Relaxed structures from a DFT study of Hf on Ga's site in GaP (F-43m)

They can include metastable forms and reference structures, such as a clean host or a free molecule. Learned potentials proposed many of the starting structures, and made any amorphous part.

A periodic cell (Ga107HfP108, charge -1, net moment 2 μB), relaxed in HSE06:
216
Lattice="0 0 16.3558 0 16.3559 0 -16.3559 0 0" pbc="T T T"
Ga -10.891 0.001 0.012
Ga -5.466 -0.001 0.014
Ga -13.628 2.73 0.002
Ga -8.177 2.727 0
Ga -10.904 5.453 0
Ga 0.001 5.466 0.014
Ga -13.629 8.179 0
Ga -8.178 8.178 0
Ga -2.727 8.177 0
Ga -5.453 10.904 0.001
Ga -0.001 10.891 0.012
Ga -8.179 13.629 0.001
Ga -2.73 13.628 0.002
P -14.993 1.363 1.362
P -9.534 1.366 1.37
P -4.091 1.364 1.364
P -12.264 4.092 1.365
P -6.815 4.09 1.363
P -1.365 4.091 1.364
P -14.99 6.822 1.37
P -9.54 6.816 1.364
P -4.091 6.814 1.363
P -12.266 9.542 1.362
P -6.816 9.54 1.364
P -1.366 9.534 1.37
P -14.992 12.265 1.364
P -9.542 12.266 1.362
P -4.092 12.264 1.366
P -12.265 14.992 1.364
P -6.822 14.99 1.37
P -1.363 14.993 1.362
Ga -13.629 0.001 2.726
Ga -8.179 -0.001 2.725
Ga -2.727 0 2.726
Ga -10.904 2.727 2.727
Ga -5.452 2.726 2.725
Ga 0 2.727 2.726
Ga -13.629 5.452 2.727
Ga -8.178 5.452 2.726
Ga -2.726 5.452 2.725
Ga -10.904 8.178 2.726
Ga -5.452 8.178 2.726
Ga 0.002 8.179 2.725
Ga -13.629 10.903 2.725
Ga -8.178 10.904 2.726
Ga -2.727 10.904 2.727
Ga -10.904 13.629 2.725
Ga -5.452 13.629 2.727
Ga -0.001 13.629 2.726
P -12.264 1.365 4.087
P -6.823 1.366 4.081
P -1.362 1.362 4.09
P -14.991 4.09 4.088
P -9.541 4.09 4.089
P -4.091 4.091 4.087
P -12.265 6.815 4.089
P -6.815 6.815 4.089
P -1.366 6.823 4.081
P -14.99 9.534 4.082
P -9.54 9.54 4.088
P -4.091 9.541 4.089
P -12.264 12.264 4.085
P -6.815 12.265 4.089
P -1.365 12.264 4.087
P -14.993 14.993 4.089
P -9.534 14.99 4.082
P -4.09 14.991 4.088
Ga -10.89 -0.001 5.438
Ga -5.467 0 5.437
Ga -2.727 2.727 5.449
Ga 0 5.467 5.437
Ga 0.001 10.89 5.438
Ga -13.627 13.627 5.448
Ga 0.001 -0.001 5.459
Ga -13.632 2.722 5.455
Ga -8.179 2.727 5.452
Ga -10.905 5.45 5.454
Ga -5.452 5.452 5.452
Ga -13.629 8.177 5.452
Ga -8.178 8.178 5.452
Ga -2.726 8.179 5.452
Ga -10.904 10.904 5.451
Ga -5.45 10.905 5.454
Ga -8.177 13.629 5.452
Ga -2.722 13.632 5.456
P -14.989 1.362 6.816
P -9.54 1.365 6.813
P -4.116 1.365 6.788
P -12.267 4.088 6.815
P -6.817 4.091 6.813
P -1.365 4.116 6.788
P -14.991 6.816 6.814
P -9.541 6.815 6.813
P -4.091 6.818 6.813
P -12.264 9.539 6.812
P -6.815 9.541 6.814
P -1.365 9.54 6.813
P -14.991 12.242 6.787
P -9.538 12.264 6.812
P -4.089 12.267 6.816
P -12.242 14.991 6.787
P -6.816 14.991 6.814
P -1.362 14.989 6.816
Ga -2.756 0.006 8.148
Ga -0.006 2.757 8.148
Ga -8.178 0 8.177
Ga -10.908 2.722 8.182
Ga -5.455 2.727 8.177
Ga -13.632 5.449 8.182
Ga -8.179 5.452 8.178
Ga -2.727 5.455 8.177
Ga -10.904 8.177 8.177
Ga -5.452 8.179 8.178
Ga 0 8.178 8.177
Ga -13.628 10.902 8.174
Ga -8.177 10.903 8.177
Ga -2.722 10.908 8.182
Ga -16.339 13.603 8.157
Ga -10.902 13.629 8.174
Ga -5.449 13.632 8.182
Ga -13.603 16.339 8.157
P -12.267 1.364 9.54
P -6.814 1.362 9.542
P -1.453 1.454 9.451
P -14.989 4.088 9.542
P -9.54 4.091 9.539
P -4.116 4.116 9.539
P -12.264 6.817 9.539
P -6.823 6.823 9.538
P -1.362 6.814 9.542
P -14.993 9.542 9.54
P -9.534 9.534 9.538
P -4.091 9.54 9.539
P -12.243 12.243 9.536
P -6.817 12.264 9.539
P -1.364 12.267 9.54
P -14.925 14.925 9.476
P -9.542 14.993 9.541
P -4.088 14.989 9.542
Ga -10.91 0.001 10.903
Ga -5.445 -0.001 10.905
Hf -0.015 0.015 10.888
Ga -13.603 2.747 10.921
Ga -8.178 2.727 10.904
Ga -2.756 2.756 10.898
Ga 0.001 5.445 10.905
Ga -10.89 5.466 10.905
Ga -5.467 5.467 10.904
Ga -13.629 8.178 10.903
Ga -8.178 8.178 10.905
Ga -2.727 8.178 10.904
Ga -10.891 10.891 10.903
Ga -5.466 10.89 10.905
Ga -0.001 10.909 10.903
Ga -13.606 13.606 10.89
Ga -8.178 13.629 10.903
Ga -2.747 13.603 10.921
P -14.925 1.428 12.335
P -9.542 1.363 12.267
P -4.088 1.362 12.271
P -12.241 4.116 12.269
P -6.816 4.09 12.269
P -1.362 4.088 12.27
P -14.993 6.815 12.267
P -9.534 6.822 12.27
P -4.09 6.816 12.269
P -12.265 9.54 12.268
P -6.822 9.533 12.27
P -1.363 9.542 12.267
P -4.117 12.242 12.269
P -14.993 12.268 12.267
P -9.54 12.265 12.268
P -1.428 14.925 12.335
P -12.268 14.993 12.267
P -6.815 14.993 12.267
Ga -8.178 0.001 13.63
Ga -10.902 2.73 13.631
Ga -5.449 2.722 13.628
Ga -2.722 5.448 13.627
Ga -13.627 5.456 13.632
Ga -8.177 5.452 13.631
Ga -10.904 8.179 13.631
Ga -5.452 8.177 13.631
Ga -0.001 8.178 13.63
Ga -13.634 10.907 13.625
Ga -8.179 10.903 13.631
Ga -2.73 10.902 13.631
Ga -10.908 13.634 13.625
Ga -5.456 13.627 13.633
Ga -13.606 0.013 13.654
Ga -16.339 2.746 13.657
Ga -0.014 13.606 13.654
Ga -2.747 16.339 13.657
P -12.243 1.367 15.017
P -6.817 1.365 14.995
P -1.364 1.364 14.993
P -14.99 4.117 15.018
P -9.538 4.092 14.995
P -4.088 4.088 14.993
P -12.264 6.819 14.995
P -6.815 6.815 14.994
P -1.365 6.816 14.995
P -14.992 9.54 14.994
P -9.542 9.541 14.994
P -4.092 9.538 14.995
P -1.368 12.242 15.017
P -12.268 12.268 14.992
P -6.819 12.264 14.996
P -14.993 14.993 14.992
P -9.54 14.992 14.994
P -4.117 14.99 15.018
Ga -0.001 0.001 16.35
Ga -2.722 2.722 16.352
Ga -5.45 5.45 16.354
Ga -10.906 10.906 16.354
Ga -13.634 13.634 16.353

A periodic cell (Ga107HfP108, net moment 1 μB), relaxed in HSE06:
216
Lattice="0 0 16.3558 0 16.3559 0 -16.3559 0 0" pbc="T T T"
Ga -10.904 0 0
Ga -5.451 0 0
Ga -8.178 2.727 0
Ga -13.596 2.77 0.004
Ga -2.76 2.773 0
Ga -10.888 5.469 -0.002
Ga -5.468 5.469 0.002
Ga 0 5.459 0
Ga -13.626 8.178 0
Ga -8.178 8.178 0.001
Ga -2.729 8.178 0
Ga -10.887 10.887 0.002
Ga 0 10.897 0
Ga -8.178 13.629 0
Ga -2.759 13.585 0.003
P -9.541 1.363 1.363
P -4.089 1.368 1.36
P -14.926 1.451 1.43
P -12.242 4.121 1.368
P -6.817 4.091 1.364
P -1.366 4.103 1.368
P -14.992 6.819 1.364
P -9.533 6.821 1.367
P -4.094 6.819 1.365
P -12.262 9.537 1.365
P -6.823 9.535 1.367
P -1.364 9.537 1.364
P -4.114 12.236 1.368
P -14.99 12.254 1.366
P -9.539 12.265 1.364
P -1.435 14.903 1.439
P -12.267 14.989 1.36
P -6.815 14.993 1.363
Ga -8.178 0 2.726
Ga -2.748 0.01 2.75
Ga -10.902 2.729 2.725
Ga -5.453 2.727 2.726
Ga -13.626 5.464 2.73
Ga -8.178 5.451 2.729
Ga -2.729 5.46 2.73
Ga -10.9 8.179 2.73
Ga -5.456 8.177 2.729
Ga 0 8.178 2.73
Ga -13.626 10.897 2.729
Ga -8.178 10.905 2.729
Ga -2.73 10.892 2.73
Ga -10.903 13.629 2.726
Ga -5.455 13.627 2.725
Ga -13.61 16.348 2.746
Ga -16.352 2.77 2.76
Ga -0.002 13.584 2.763
P -12.257 1.365 4.099
P -6.816 1.364 4.09
P -1.359 1.368 4.089
P -14.988 4.121 4.114
P -9.54 4.089 4.091
P -4.089 4.09 4.09
P -12.262 6.82 4.094
P -6.816 6.813 4.092
P -1.365 6.819 4.094
P -14.991 9.537 4.094
P -9.54 9.543 4.092
P -4.094 9.537 4.094
P -1.369 12.235 4.115
P -12.267 12.266 4.089
P -6.816 12.267 4.091
P -14.996 14.989 4.089
P -9.54 14.993 4.089
P -4.101 14.991 4.101
Ga -10.898 0 5.458
Ga -5.459 0.001 5.46
Ga 0 0 5.452
Ga -13.63 2.729 5.454
Ga -8.177 2.726 5.453
Ga -2.725 2.727 5.453
Ga -10.902 5.452 5.454
Ga -5.453 5.451 5.453
Ga -0.002 5.469 5.468
Ga -13.626 8.179 5.456
Ga -8.178 8.178 5.453
Ga -2.729 8.178 5.456
Ga -16.354 10.887 5.469
Ga -10.903 10.905 5.453
Ga -5.454 10.904 5.454
Ga -13.63 13.629 5.453
Ga -8.179 13.63 5.453
Ga -2.726 13.627 5.455
P -14.993 1.363 6.815
P -9.538 1.364 6.818
P -4.089 1.364 6.815
P -12.265 4.089 6.816
P -6.815 4.089 6.815
P -1.364 4.091 6.817
P -14.989 6.822 6.823
P -9.54 6.815 6.816
P -4.092 6.814 6.816
P -12.264 9.543 6.816
P -6.816 9.541 6.816
P -1.367 9.534 6.824
P -14.992 12.265 6.817
P -9.541 12.267 6.815
P -4.091 12.267 6.816
P -12.266 14.993 6.815
P -6.818 14.992 6.818
P -1.363 14.993 6.815
Ga -13.629 0 8.178
Ga -8.178 0 8.177
Ga -2.726 0 8.178
Ga -10.903 2.726 8.178
Ga -5.453 2.726 8.177
Ga 0 2.727 8.178
Ga -13.627 5.451 8.178
Ga -8.178 5.452 8.178
Ga -2.728 5.451 8.178
Ga -10.902 8.178 8.178
Ga -5.453 8.178 8.178
Ga 0.001 8.178 8.178
Ga -13.627 10.905 8.178
Ga -8.178 10.904 8.178
Ga -2.728 10.905 8.178
Ga -10.903 13.63 8.177
Ga -5.453 13.63 8.179
Ga 0 13.629 8.178
P -12.266 1.364 9.54
P -6.819 1.364 9.537
P -1.363 1.363 9.541
P -14.992 4.091 9.539
P -9.54 4.089 9.54
P -4.091 4.089 9.54
P -12.264 6.813 9.54
P -6.816 6.815 9.54
P -1.367 6.821 9.533
P -14.989 9.535 9.533
P -9.54 9.541 9.54
P -4.092 9.542 9.54
P -12.265 12.267 9.54
P -6.815 12.267 9.541
P -1.364 12.265 9.539
P -14.993 14.993 9.541
P -9.538 14.992 9.538
P -4.089 14.992 9.54
Ga -10.896 0.001 10.897
Ga -5.46 -0.001 10.896
Ga 0 0 10.905
Ga -13.63 2.727 10.903
Ga -8.179 2.726 10.903
Ga -2.726 2.728 10.901
Ga -16.354 5.469 10.888
Ga -10.903 5.451 10.903
Ga -5.453 5.452 10.902
Ga -13.626 8.177 10.9
Ga -8.178 8.178 10.903
Ga -2.729 8.178 10.9
Ga -10.902 10.904 10.902
Ga -5.453 10.905 10.903
Ga -0.002 10.887 10.888
Ga -13.63 13.627 10.901
Ga -8.177 13.63 10.903
Ga -2.725 13.629 10.903
P -1.368 4.12 12.242
P -14.988 12.236 12.241
P -14.996 1.368 12.266
P -9.54 1.364 12.266
P -4.102 1.365 12.254
P -12.266 4.09 12.266
P -6.816 4.089 12.265
P -14.991 6.819 12.262
P -9.54 6.814 12.264
P -4.094 6.819 12.262
P -12.262 9.537 12.262
P -6.816 9.542 12.264
P -1.365 9.537 12.262
P -9.54 12.267 12.265
P -4.089 12.267 12.266
P -12.255 14.991 12.255
P -6.815 14.992 12.266
P -1.359 14.988 12.267
Ga -13.606 0.01 13.608
Ga -8.178 0 13.629
Ga -10.903 2.727 13.63
Ga -5.455 2.728 13.63
Ga 0 2.773 13.595
Ga -13.626 5.46 13.626
Ga -8.178 5.451 13.628
Ga -2.729 5.463 13.626
Ga -10.899 8.178 13.627
Ga -5.456 8.178 13.627
Ga 0 8.178 13.626
Ga -13.626 10.892 13.626
Ga -8.177 10.905 13.627
Ga -2.73 10.897 13.626
Ga -16.353 13.584 13.596
Ga -10.901 13.627 13.63
Ga -5.452 13.629 13.63
Ga -2.75 16.347 13.606
P -1.438 1.456 14.917
P -14.918 14.903 14.92
P -12.267 1.368 14.996
P -6.815 1.363 14.993
P -14.988 4.103 14.99
P -9.539 4.091 14.992
P -4.114 4.119 14.988
P -12.262 6.819 14.991
P -6.823 6.821 14.989
P -1.364 6.819 14.992
P -14.992 9.537 14.992
P -9.532 9.534 14.989
P -4.094 9.537 14.991
P -12.241 12.235 14.987
P -6.816 12.265 14.992
P -1.367 12.253 14.989
P -9.541 14.993 14.993
P -4.088 14.988 14.996
Ga -5.468 10.887 16.354
Ga -13.594 13.584 16.354
Hf -0.005 16.352 16.351

A periodic cell (Ga107HfP108, charge +1), relaxed in HSE06:
216
Lattice="0 0 16.3558 0 16.3559 0 -16.3559 0 0" pbc="T T T"
Ga -10.892 0 0
Ga -5.464 0 0
Ga -8.178 2.729 0
Ga -2.769 2.769 0.022
Ga -5.464 5.464 0.003
Ga 0 5.464 0
Ga -13.626 8.178 0
Ga -8.178 8.177 0
Ga -2.73 8.178 0
Ga -10.891 10.891 0.004
Ga 0 10.892 0
Ga -13.585 13.585 0.022
Ga -8.178 13.626 0
Hf -16.35 16.35 0.006
P -14.917 1.442 1.439
P -9.538 1.364 1.364
P -4.102 1.366 1.365
P -12.249 4.107 1.368
P -6.818 4.092 1.364
P -1.366 4.102 1.365
P -14.992 6.818 1.364
P -9.537 6.819 1.366
P -4.092 6.819 1.363
P -12.264 9.538 1.364
P -6.819 9.537 1.366
P -1.364 9.538 1.364
P -4.107 12.249 1.368
P -14.99 12.255 1.365
P -9.538 12.264 1.364
P -1.441 14.918 1.438
P -12.255 14.99 1.365
P -6.818 14.992 1.364
Ga -8.178 0 2.729
Ga -10.896 2.727 2.727
Ga -5.463 2.734 2.734
Ga -13.629 5.46 2.727
Ga -8.178 5.455 2.729
Ga -2.734 5.463 2.734
Ga -10.901 8.177 2.729
Ga -5.455 8.178 2.729
Ga 0 8.178 2.729
Ga -13.622 10.894 2.734
Ga -8.177 10.901 2.729
Ga -2.727 10.896 2.727
Ga -10.894 13.622 2.734
Ga -5.46 13.629 2.727
Ga -2.771 0.024 2.77
Ga -0.024 2.771 2.77
Ga -16.333 13.585 2.77
Ga -13.585 16.334 2.77
P -12.249 1.368 4.107
P -6.818 1.364 4.092
P -1.366 1.366 4.102
P -14.987 4.107 4.107
P -9.54 4.091 4.091
P -4.091 4.091 4.091
P -12.265 6.816 4.091
P -6.816 6.816 4.091
P -1.364 6.818 4.092
P -14.992 9.538 4.092
P -9.54 9.54 4.091
P -4.091 9.54 4.091
P -1.368 12.249 4.107
P -12.265 12.265 4.091
P -6.816 12.265 4.091
P -14.99 14.99 4.101
P -9.538 14.992 4.092
P -4.107 14.987 4.106
Ga -5.464 0.003 5.464
Ga 0 0 5.464
Ga -13.629 2.727 5.46
Ga -8.178 2.729 5.455
Ga -2.734 2.734 5.463
Ga -10.902 5.453 5.453
Ga -5.455 5.455 5.455
Ga -0.004 5.464 5.464
Ga -13.627 8.178 5.455
Ga -8.178 8.178 5.454
Ga -2.729 8.178 5.455
Ga -16.352 10.891 5.465
Ga -10.901 10.901 5.455
Ga -5.453 10.903 5.453
Ga -13.622 13.622 5.462
Ga -8.177 13.627 5.455
Ga -2.727 13.629 5.46
Ga -10.891 16.352 5.465
P -14.992 1.364 6.818
P -9.537 1.365 6.819
P -4.092 1.364 6.818
P -12.265 4.091 6.816
P -6.816 4.091 6.815
P -1.364 4.092 6.818
P -14.99 6.819 6.819
P -9.541 6.816 6.815
P -4.091 6.816 6.815
P -12.265 9.54 6.815
P -6.815 9.541 6.815
P -1.365 9.536 6.819
P -14.992 12.264 6.818
P -9.54 12.265 6.815
P -4.091 12.265 6.816
P -12.264 14.992 6.818
P -6.819 14.99 6.819
P -1.364 14.992 6.818
Ga -13.627 0 8.178
Ga -8.178 0 8.178
Ga -2.73 0 8.178
Ga -10.901 2.729 8.177
Ga -5.455 2.729 8.178
Ga 0 2.73 8.178
Ga -13.627 5.455 8.178
Ga -8.178 5.454 8.178
Ga -2.729 5.455 8.178
Ga -10.902 8.178 8.178
Ga -5.454 8.178 8.178
Ga 0 8.178 8.178
Ga -13.627 10.901 8.178
Ga -8.178 10.902 8.178
Ga -2.729 10.901 8.177
Ga -10.901 13.627 8.178
Ga -5.455 13.627 8.178
Ga 0 13.626 8.178
P -12.264 1.364 9.538
P -6.819 1.365 9.537
P -1.364 1.364 9.538
P -14.992 4.092 9.538
P -9.54 4.091 9.54
P -4.091 4.091 9.54
P -12.265 6.816 9.54
P -6.816 6.816 9.54
P -1.365 6.819 9.537
P -14.99 9.537 9.537
P -9.541 9.541 9.541
P -4.091 9.54 9.54
P -12.265 12.265 9.54
P -6.816 12.265 9.54
P -1.364 12.264 9.538
P -14.992 14.992 9.538
P -9.537 14.99 9.537
P -4.092 14.992 9.538
Ga -10.892 0.003 10.892
Ga 0 0 10.892
Ga -13.622 2.734 10.893
Ga -8.177 2.729 10.901
Ga -2.728 2.728 10.895
Ga -16.352 5.464 10.892
Ga -10.901 5.455 10.901
Ga -5.454 5.454 10.902
Ga -13.627 8.178 10.901
Ga -8.178 8.178 10.902
Ga -2.729 8.177 10.901
Ga -10.902 10.903 10.902
Ga -5.455 10.901 10.901
Ga -0.003 10.892 10.892
Ga -13.629 13.629 10.895
Ga -8.178 13.627 10.901
Ga -2.734 13.622 10.893
Ga -5.464 16.352 10.892
P -14.988 12.249 12.249
P -12.249 14.988 12.249
P -14.991 1.366 12.254
P -9.538 1.364 12.264
P -4.106 1.369 12.25
P -12.265 4.091 12.265
P -6.816 4.091 12.265
P -1.369 4.106 12.25
P -14.992 6.819 12.264
P -9.54 6.816 12.265
P -4.091 6.816 12.265
P -12.265 9.54 12.265
P -6.816 9.54 12.265
P -1.364 9.538 12.263
P -9.54 12.265 12.265
P -4.091 12.265 12.265
P -6.819 14.992 12.264
P -1.366 14.991 12.254
Ga -13.586 0.024 13.585
Ga -8.178 0 13.626
Ga -10.893 2.734 13.622
Ga -5.46 2.728 13.628
Ga -16.334 2.769 13.587
Ga -13.623 5.463 13.622
Ga -8.177 5.455 13.627
Ga -2.728 5.46 13.628
Ga -10.901 8.179 13.627
Ga -5.455 8.177 13.627
Ga 0 8.178 13.626
Ga -13.629 10.896 13.629
Ga -8.178 10.901 13.627
Ga -2.734 10.894 13.622
Ga -10.896 13.629 13.629
Ga -5.463 13.623 13.622
Ga -0.024 13.586 13.585
Ga -2.769 16.334 13.587
P -1.433 1.433 14.923
P -14.917 14.917 14.915
P -12.254 1.366 14.99
P -6.818 1.364 14.992
P -14.991 4.102 14.99
P -9.538 4.092 14.992
P -4.105 4.106 14.987
P -12.264 6.818 14.992
P -6.819 6.819 14.99
P -1.364 6.818 14.992
P -14.992 9.538 14.992
P -9.536 9.536 14.991
P -4.092 9.538 14.992
P -12.249 12.249 14.988
P -6.818 12.264 14.992
P -1.366 12.254 14.99
P -9.538 14.992 14.992
P -4.102 14.991 14.99
Ga -13.586 2.771 16.331
Ga -2.771 13.586 16.332
Ga -10.892 5.464 16.352
Ga -5.464 10.892 16.352

A periodic cell (Ga107HfP108, charge +1), relaxed in HSE06:
216
Lattice="0 0 16.3558 0 16.3559 0 -16.3559 0 0" pbc="T T T"
Ga -10.892 0 0
Ga -5.464 0 0
Ga -8.178 2.73 0
Ga -2.769 2.769 0.022
Ga -5.464 5.464 0.003
Ga 0 5.464 0
Ga -13.627 8.178 0
Ga -8.178 8.178 0
Ga -2.73 8.178 0
Ga -10.891 10.891 0.004
Ga 0 10.892 0
Ga -13.585 13.585 0.022
Ga -8.178 13.627 0
Hf -16.35 16.35 0.006
P -14.918 1.441 1.438
P -9.538 1.364 1.364
P -4.102 1.366 1.365
P -12.249 4.107 1.368
P -6.819 4.092 1.363
P -1.366 4.102 1.365
P -14.992 6.818 1.364
P -9.537 6.819 1.365
P -4.092 6.819 1.363
P -12.264 9.538 1.364
P -6.819 9.537 1.365
P -1.364 9.538 1.364
P -4.107 12.249 1.368
P -14.991 12.255 1.365
P -9.538 12.264 1.364
P -1.441 14.918 1.438
P -12.255 14.991 1.365
P -6.818 14.992 1.364
Ga -8.178 0 2.729
Ga -10.896 2.727 2.727
Ga -5.463 2.734 2.733
Ga -13.629 5.461 2.727
Ga -8.178 5.455 2.729
Ga -2.734 5.463 2.733
Ga -10.901 8.178 2.729
Ga -5.455 8.178 2.729
Ga 0 8.178 2.729
Ga -13.622 10.894 2.733
Ga -8.178 10.901 2.729
Ga -2.727 10.896 2.727
Ga -10.894 13.622 2.733
Ga -5.461 13.629 2.727
Ga -2.771 0.024 2.77
Ga -0.024 2.771 2.77
Ga -16.334 13.585 2.77
Ga -13.585 16.334 2.77
P -12.249 1.369 4.107
P -6.818 1.364 4.092
P -1.366 1.366 4.102
P -14.988 4.107 4.106
P -9.54 4.091 4.091
P -4.091 4.091 4.091
P -12.265 6.816 4.091
P -6.816 6.816 4.09
P -1.364 6.818 4.092
P -14.992 9.538 4.092
P -9.541 9.541 4.091
P -4.091 9.54 4.091
P -1.368 12.249 4.107
P -12.265 12.265 4.091
P -6.816 12.265 4.091
P -14.991 14.991 4.101
P -9.538 14.992 4.092
P -4.107 14.988 4.106
Ga -5.464 0.004 5.464
Ga 0 0 5.464
Ga -13.629 2.727 5.46
Ga -8.179 2.729 5.455
Ga -2.734 2.734 5.462
Ga -10.903 5.454 5.453
Ga -5.455 5.455 5.454
Ga -0.004 5.465 5.464
Ga -13.627 8.178 5.454
Ga -8.178 8.178 5.454
Ga -2.729 8.179 5.455
Ga -16.352 10.891 5.464
Ga -10.901 10.901 5.454
Ga -5.454 10.903 5.453
Ga -13.622 13.622 5.462
Ga -8.178 13.627 5.454
Ga -2.727 13.629 5.46
Ga -10.891 16.352 5.464
P -14.992 1.364 6.818
P -9.537 1.365 6.819
P -4.092 1.364 6.818
P -12.265 4.091 6.816
P -6.816 4.091 6.815
P -1.364 4.092 6.818
P -14.99 6.819 6.819
P -9.541 6.816 6.815
P -4.091 6.816 6.815
P -12.265 9.541 6.815
P -6.816 9.541 6.815
P -1.365 9.537 6.819
P -14.992 12.264 6.818
P -9.541 12.265 6.815
P -4.091 12.265 6.816
P -12.264 14.992 6.818
P -6.819 14.99 6.819
P -1.364 14.992 6.818
Ga -13.627 0 8.178
Ga -8.178 0 8.178
Ga -2.73 0 8.178
Ga -10.901 2.729 8.177
Ga -5.455 2.729 8.178
Ga 0 2.73 8.178
Ga -13.627 5.455 8.177
Ga -8.178 5.454 8.178
Ga -2.729 5.455 8.178
Ga -10.902 8.178 8.178
Ga -5.454 8.178 8.178
Ga 0 8.178 8.178
Ga -13.627 10.901 8.178
Ga -8.178 10.902 8.178
Ga -2.729 10.901 8.177
Ga -10.901 13.627 8.178
Ga -5.455 13.627 8.177
Ga 0 13.627 8.178
P -12.264 1.364 9.537
P -6.819 1.365 9.537
P -1.364 1.364 9.537
P -14.993 4.092 9.537
P -9.541 4.091 9.54
P -4.091 4.091 9.539
P -12.265 6.816 9.54
P -6.816 6.816 9.54
P -1.365 6.819 9.537
P -14.99 9.537 9.536
P -9.541 9.541 9.54
P -4.091 9.541 9.54
P -12.265 12.265 9.54
P -6.816 12.265 9.54
P -1.364 12.264 9.537
P -14.992 14.992 9.538
P -9.537 14.99 9.536
P -4.092 14.992 9.537
Ga -10.892 0.004 10.891
Ga 0 0 10.892
Ga -13.623 2.734 10.893
Ga -8.178 2.729 10.901
Ga -2.728 2.728 10.895
Ga -16.353 5.464 10.892
Ga -10.901 5.455 10.901
Ga -5.454 5.454 10.902
Ga -13.627 8.178 10.901
Ga -8.178 8.178 10.902
Ga -2.729 8.178 10.901
Ga -10.903 10.903 10.902
Ga -5.455 10.901 10.901
Ga -0.004 10.892 10.891
Ga -13.629 13.629 10.895
Ga -8.178 13.627 10.901
Ga -2.734 13.623 10.893
Ga -5.464 16.353 10.892
P -4.106 1.369 12.25
P -1.369 4.106 12.25
P -14.988 12.249 12.249
P -12.249 14.988 12.249
P -14.991 1.366 12.254
P -9.538 1.364 12.263
P -12.265 4.091 12.265
P -6.816 4.091 12.264
P -14.992 6.818 12.263
P -9.541 6.816 12.265
P -4.091 6.816 12.264
P -12.265 9.54 12.265
P -6.816 9.541 12.265
P -1.364 9.538 12.263
P -9.54 12.265 12.265
P -4.091 12.265 12.265
P -6.819 14.993 12.263
P -1.366 14.991 12.254
Ga -13.586 0.024 13.584
Ga -8.178 0 13.626
Ga -10.894 2.734 13.622
Ga -5.46 2.728 13.628
Ga -16.334 2.769 13.587
Ga -13.623 5.463 13.622
Ga -8.178 5.455 13.627
Ga -2.728 5.46 13.628
Ga -10.901 8.179 13.627
Ga -5.455 8.178 13.627
Ga 0 8.178 13.626
Ga -13.629 10.896 13.628
Ga -8.179 10.901 13.627
Ga -2.734 10.894 13.622
Ga -10.896 13.629 13.628
Ga -5.463 13.623 13.622
Ga -0.024 13.586 13.584
Ga -2.769 16.334 13.587
P -1.433 1.433 14.923
P -14.918 14.918 14.914
P -12.254 1.366 14.99
P -6.818 1.364 14.992
P -14.991 4.102 14.989
P -9.538 4.092 14.992
P -4.106 4.106 14.987
P -12.264 6.818 14.992
P -6.819 6.819 14.99
P -1.364 6.818 14.992
P -14.992 9.538 14.992
P -9.537 9.537 14.99
P -4.092 9.538 14.992
P -12.249 12.249 14.987
P -6.818 12.264 14.992
P -1.366 12.254 14.99
P -9.538 14.992 14.992
P -4.102 14.991 14.989
Ga -13.586 2.771 16.331
Ga -2.771 13.586 16.331
Ga -10.892 5.465 16.352
Ga -5.464 10.892 16.352
